CdAu₂Al (P4/mmm) / HISS+SOC / mean density of states in a window of roughly ±0.2 eV centred on E_F 0.227 states/eV per atom / average v_F 12.64 10⁵ m/s